Relaxed structures from a DFT study of these cases:
- bulk polar (Pca21) Hf0.5Zr0.5O2; ordered alloy, stress-free
- bulk bcc V; stress-free
- a shorted capacitor of polar (Pca21) Hf0.5Zr0.5O2 (001) between V(110) electrodes; 8 cation planes thick, ordered alloy, bcc V strained to fit the film, abrupt single-domain model

They can include metastable forms, forms that only their symmetry keeps from distorting, and reference structures, such as a clean host or a free molecule. Many lattices were held, and may come from another functional. Learned potentials proposed many of the starting structures, and made any amorphous part.

A periodic stack of film and electrode (24 Hf, 96 O, 60 V and 24 Zr atoms), relaxed in r2SCAN+rVV10 with its third lattice vector free:
204
Lattice="5.2453 0 0 0.0046 15.1053 0 -2.194 0.6032 30.8883" pbc="T T T"
Zr 2.544 2.657 0.004
Hf 5.15 15.101 0.012
O 3.407 11.071 0.617
O 3.437 0.979 0.713
O 0.814 1.647 0.74
O 3.443 5.968 0.659
O 0.77 6.631 0.708
O 0.797 11.708 0.652
O 4.069 8.649 1.128
O 1.413 9.088 1.115
O 4.096 3.602 1.218
O 1.44 4.054 1.21
O 4.079 13.667 1.162
O 1.439 14.118 1.172
Hf 0.199 7.707 2.428
Zr 2.816 10.05 2.405
Hf 0.224 12.724 2.436
Hf 0.235 2.661 2.494
Zr 2.851 5.021 2.482
Zr 2.842 15.081 2.469
O 4.601 0.98 3.221
O 1.976 1.668 3.219
O 4.598 6.033 3.217
O 1.967 6.724 3.157
O 4.588 11.053 3.168
O 1.963 11.736 3.17
O 3.911 3.649 3.745
O 1.271 4.034 3.748
O 3.883 8.695 3.687
O 1.245 9.065 3.688
O 3.906 13.713 3.718
O 1.257 14.088 3.721
Zr 2.515 2.657 5.019
Hf -0.117 5.004 5.002
Zr 2.509 7.692 4.972
Hf -0.121 10.04 4.959
Zr 2.51 12.722 4.984
Hf -0.108 15.067 4.995
O 3.384 0.95 5.72
O 0.751 1.646 5.747
O 3.367 5.984 5.695
O 0.748 6.693 5.714
O 3.38 11.024 5.692
O 0.748 11.716 5.724
O 4.09 8.673 6.236
O 1.444 9.062 6.233
O 4.088 3.637 6.276
O 1.44 4.023 6.277
O 4.092 13.703 6.263
O 1.452 14.088 6.262
Hf 0.22 2.668 7.535
Zr 2.839 5.018 7.532
Hf 0.217 7.702 7.505
Zr 2.834 10.045 7.507
Hf 0.223 12.735 7.518
Zr 2.844 15.084 7.532
O 4.608 6.008 8.236
O 1.978 6.733 8.205
O 1.97 11.747 8.243
O 4.601 0.98 8.273
O 1.973 1.681 8.25
O 4.592 11.059 8.259
O 3.904 3.643 8.801
O 1.261 4.034 8.811
O 3.898 8.683 8.778
O 1.256 9.074 8.774
O 3.907 13.716 8.801
O 1.263 14.098 8.802
Zr 2.495 7.686 10.046
Hf -0.121 10.033 10.037
Zr 2.505 2.67 10.072
Hf -0.132 5.003 10.058
Zr 2.515 12.728 10.062
Hf -0.108 15.07 10.06
O 3.338 5.963 10.722
O 0.705 6.725 10.717
O 3.38 0.954 10.779
O 0.753 1.646 10.812
O 3.39 11.035 10.789
O 0.75 11.71 10.811
O 4.073 3.629 11.334
O 1.428 4.033 11.344
O 4.07 8.681 11.312
O 1.428 9.072 11.31
O 4.1 13.708 11.339
O 1.453 14.087 11.339
Hf 0.222 2.679 12.593
Zr 2.842 5.026 12.608
Hf 0.203 7.695 12.553
Zr 2.827 10.035 12.579
Hf 0.233 12.718 12.593
Zr 2.856 15.094 12.587
O -0.606 5.963 13.208
O 1.983 6.778 13.162
O 1.972 1.675 13.338
O 1.977 11.744 13.317
O -0.634 0.978 13.36
O -0.681 11.081 13.427
O 3.928 3.594 13.861
O 1.27 4.048 13.889
O 3.897 8.667 13.856
O 1.244 9.087 13.855
O 3.949 13.708 13.873
O 1.313 14.099 13.882
Zr 2.471 2.739 15.142
Hf -0.207 5.016 15.131
Zr 2.403 7.664 15.103
Hf -0.172 9.943 15.145
Zr 2.509 12.745 15.145
Hf -0.125 15.029 15.124
O 3.231 5.929 15.524
O 0.677 6.653 15.776
O 1.106 11.401 15.937
O 1.134 1.338 15.997
O 3.786 1.278 16.028
O 3.792 11.356 16.16
O 3.856 3.758 16.434
O 1.183 3.885 16.43
O 3.848 8.727 16.4
O 1.239 8.928 16.413
O 1.26 13.892 16.41
O 3.896 13.875 16.397
Hf -0.124 2.441 17.368
Hf -0.045 12.544 17.442
Zr 2.527 10.166 17.464
Zr 2.608 5.108 17.606
Zr 2.552 15.22 17.586
Hf 0.023 7.773 17.728
O -0.849 6.007 18.065
O 1.831 6.923 18.363
O 1.79 11.875 18.488
O 1.234 1.607 18.701
O 3.734 1.623 18.7
V -0.128 0.699 19.944
V -0.974 5.716 19.946
V 2.18 8.386 19.855
V 0.568 10.938 19.869
V 3.266 11.065 19.909
V 1.688 13.36 19.873
V 1.013 3.262 20.02
V 3.612 3.254 19.996
V -0.913 13.488 20.035
V 2.491 0.846 20.119
V 1.697 5.795 20.078
V -0.438 8.678 20.219
V 2.476 12.203 21.936
O -0.973 5.849 22.031
V 0.618 7.102 22.035
V 3.1 7.363 21.958
V 1.528 9.686 21.954
V -1.092 9.763 22.027
V -0.122 12.191 21.955
V 0.831 14.645 22.027
V -0.876 2.015 22.086
V 1.751 2.034 22.13
V 0.162 4.31 22.075
V 2.671 4.572 22.067
V 3.457 14.666 22.064
V 0.776 10.901 23.979
V 3.373 10.903 24.006
V -0.918 13.418 24.015
V 1.694 13.416 24.021
V -0.035 0.828 24.129
V 2.581 0.829 24.129
V -0.987 5.866 24.068
V 1.652 5.866 24.12
V -0.131 8.388 24.091
V 2.464 8.384 24.08
V 0.85 3.314 24.184
V 3.462 3.314 24.169
V -0.937 9.615 26.03
V -0.025 12.139 26.005
V 2.589 12.17 26.002
V -0.162 4.641 26.136
V 0.743 7.117 26.124
V 3.355 7.129 26.142
V 1.683 9.636 26.064
V -1.764 14.674 26.065
V 0.846 14.695 26.112
V -0.964 2.089 26.218
V 1.665 2.106 26.219
V 2.473 4.628 26.175
V -1.724 10.895 27.953
V -0.869 13.319 28.03
V 2.793 0.677 28.141
V -1.064 5.961 28.143
V -0.137 8.443 28.101
V 0.908 10.952 28.148
V 1.678 13.348 28.069
V 0.38 3.483 28.163
V 1.592 5.959 28.178
V 2.482 8.383 28.196
V 0.173 0.862 28.279
V 3.022 3.271 28.296
O -1.436 9.411 29.378
O 1.195 9.474 29.422
O -1.089 14.74 29.42
O -0.974 4.418 29.478
O 1.653 4.39 29.486
O 1.543 14.79 29.456
Zr 0.272 8.202 30.839
Hf 2.895 10.673 30.802
Zr 0.314 13.355 30.773
Hf 2.965 5.553 30.854
